- ErRh2B2C in I4/mmm: DFT-r2SCAN density 9.31 g/cm³, energy above competing phases 15 meV/atom, states at Fermi level 0.33 per eV per atom
- (110)-oriented SnLa<sub>3</sub>S surface in Pm-3m, No. 221: r2SCAN+rVV10 surface energy 0.69 J/m2
- (001)-oriented Ru<sub>5</sub>V<sub>2</sub>TiGe<sub>2</sub> surface in P4/nmm, No. 129: RPBE (remark: on the VGe side of (001), nearest to V) energy of N2's fragments side by side in RPBE 0.36 eV
- (0001)-oriented W<sub>6</sub>Hf<sub>2</sub>Y surface in P-3m1, No. 164: DFT-PBE work function 2.60 eV
- 20 nm of Si with 4×10²⁰ cm⁻³ P on 1×10¹⁸ cm⁻³ Ga, after 0.001 s at 1200 °C: our DFT code (PBEsol) drive-in 2.58 nm, sheet resistance 252 Ω/sq, slope at the junction 0.416 nm/decade, active dopant at the surface 32.5 10¹⁹ cm⁻³
- PtGd in Pnma, No. 62, point defect H<sub>i</sub>: DFT-r2SCAN binding energy of one added H atom 0.08 eV, volume that one added H atom takes up 3.8 Å³, change of the cell's net moment with one H atom added -0.11 μB
- WSe<sub>2</sub> grown in a hydrogen ambient (10^−1 bar, 1075 °C, anion share 0.8) with Ta at a doping level of 10^20.52 cm⁻³ and given a post-growth anneal at 1050 °C: VASP (PBEsol with hybrid band edges) log10 of the holes per cm³ 20.52, acceptor level 0.158 eV, log10 of the solubility per cm³ 20.67, supersaturation -0.0854 eV
- rock-salt YS in Fm-3m: DFT-PBE calculated band gap 0.00 eV [measured: band gap = 0 eV (a metal, no gap)]